Simulation summary

Crystal	Symmetry	Case	measured	Theory	Remark	Result
InP	-	vacancy-nitrogen pair (VIn–NP), global-minimum configuration found for each charge state	-	HSE06 hybrid DFT	-	transition level above valence band (-2/-3) 0.88 eV; pressure coefficient of the transition level's height above the valence band (-2/-3) -27 meV/GPa; pressure coefficient of the transition level's depth below the conduction band (-2/-3) 115 meV/GPa
CH at the S site of a free-standing CdI2-type (1T) HfS₂ monolayer	-	-	-	r2SCAN+rVV10	one charge is never the lowest in HSE06 (negative U); such values missed their lab check	transition level above valence band (+1/0) 0.56 eV; transition level below conduction band (+1/0) 1.06 eV; transition level relative to the vacuum level (+1/0) -6.15 eV
ZnInGaO₄	No. 160	substitutional rhenium impurity at the indium site (ReIn)	-	G₀W₀@r2SCAN + r2SCAN relaxation energies	spin-orbit coupling matters here, and is left out; less sure for a partly filled d or f shell; an unsure finite-size correction; the host's gap may be too narrow; not converged with the cell's size; not checked against measurements	transition level above valence band (+4/+3) 0.63 eV
hexagonal La₂O₃	-	titanium interstitial defect (Tiᵢ)	-	HSE06 hybrid DFT	a lower state may be missing; less sure for a partly filled d or f shell; r2SCAN misplaces the host's 4f levels; the host's gap may be too narrow; this method missed its lab check	transition level above valence band (+4/+2) 3.07 eV; transition level below conduction band (+4/+2) 2.20 eV; transition level above valence band (+2/+1) 3.96 eV; transition level below conduction band (+2/+1) 1.31 eV; transition level above valence band (+1/-2) 4.91 eV; transition level below conduction band (+1/-2) 0.36 eV
Si	-	molybdenum at a substitutional site (MoSi), spin state with total moment 2 μB for defect charge 0 and 1 μB for defect charge -1	Si (Fd-3m): defect level above the valence band 0.3 eV (for Mo, acceptor)	DD-r2SCAN	-	transition level above valence band (0/-1) 1.11 eV; transition level below conduction band (0/-1) 0.04 eV
vanadium on W's site in free-standing monolayer WS2 (2H) under 2% biaxial compression	-	-	-	HSE06 hybrid DFT	depends on the cell's size; such values missed their lab check	transition level above valence band (+1/0) -0.22 eV; transition level below conduction band (+1/0) 2.77 eV; transition level relative to the vacuum level (+1/0) -6.25 eV
Y_Mo point defect in suspended monolayer 2H-MoS₂	-	-	-	rev-vdW-DF2	such values missed their lab check	transition level above valence band (+1/0) -0.15 eV; transition level below conduction band (+1/0) 1.88 eV; transition level relative to the vacuum level (+1/0) -6.31 eV; transition level above valence band (0/-1) 0.65 eV; transition level below conduction band (0/-1) 1.07 eV; transition level relative to the vacuum level (0/-1) -5.51 eV
bixbyite Sc₂O₃	-	missing scandium atom (VSc), global-minimum configuration found for each charge state	-	DD-r2SCAN	its two charges lie on unlike sites or axes; not checked against measurements	transition level above valence band (0/-3) 2.25 eV; pressure coefficient of the transition level's height above the valence band (0/-3) 13 meV/GPa; pressure coefficient of the transition level's depth below the conduction band (0/-3) -5 meV/GPa
cubic Y₂O₃	No. 206	hydrogen interstitial defect (Hᵢ)	-	r2SCAN with HSE06 band edges	a lower state may be missing; the host's gap may be too narrow	transition level above valence band (+1/-1) 3.38 eV; transition level below conduction band (+1/-1) 2.28 eV
ordered Sc₀.₁₂₅Al₀.₈₇₅N	No. 8	chromium interstitial defect (Crᵢ), atomically ordered alloy	-	DD-RSH-CAM	a lower state may be missing; not converged with the cell's size; less sure for a partly filled d or f shell; this method missed its lab check	transition level above valence band (+1/-1) 4.84 eV; transition level below conduction band (+1/-1) 1.18 eV
greenockite (CdS)	-	molybdenum interstitial defect (Moᵢ)	-	r2SCAN+rVV10 with HSE06 band edges	a lower state may be missing; less sure for a partly filled d or f shell; a charge may not be stable	transition level above valence band (+2/+1) 1.84 eV; transition level below conduction band (+2/+1) 0.39 eV; transition level above valence band (+1/0) 1.98 eV; transition level below conduction band (+1/0) 0.25 eV
Cu on Sn's site in free-standing monolayer 1T-SnS2	-	-	-	r2SCAN+rVV10+SOC	such values missed their lab check	transition level above valence band (0/-1) 1.08 eV; transition level below conduction band (0/-1) 0.88 eV; transition level relative to the vacuum level (0/-1) -6.03 eV; transition level above valence band (-1/-2) 2.44 eV; transition level below conduction band (-1/-2) -0.49 eV; transition level relative to the vacuum level (-1/-2) -4.67 eV
ceria (CeO₂)	No. 225	substitutional aluminum impurity at the cerium site (AlCe)	-	HSE06 hybrid DFT	r2SCAN misplaces the host's 4f levels; the host's gap may be too narrow; not checked against measurements	transition level above valence band (+3/+2) 0.91 eV; transition level below conduction band (+3/+2) 2.72 eV; transition level above valence band (+2/+1) 1.32 eV; transition level below conduction band (+2/+1) 2.30 eV; transition level above valence band (+1/-1) 1.76 eV; transition level below conduction band (+1/-1) 1.86 eV
monoclinic Ga₂O₃	-	chlorine-carbon pair (ClO–CO), global-minimum configuration found for each charge state	-	DD-r2SCAN	its two charges lie on unlike sites or axes; not checked against measurements	transition level above valence band (+1/-1) 3.95 eV; pressure coefficient of the transition level's height above the valence band (+1/-1) 13 meV/GPa; pressure coefficient of the transition level's depth below the conduction band (+1/-1) 31 meV/GPa
2H-WSe₂	-	substitutional chlorine impurity at the selenium site (ClSe)	-	DD-RSH-CAM	not converged with the cell's size; this method missed its lab check	transition level above valence band (+1/0) 1.22 eV; transition level below conduction band (+1/0) 0.29 eV
GaN	-	platinum interstitial defect (Ptᵢ), spin state with total moment 1 μB for defect charge +1 and 0 μB for defect charge 0	-	DD-r2SCAN	-	transition level above valence band (+1/0) 1.39 eV; transition level below conduction band (+1/0) 2.30 eV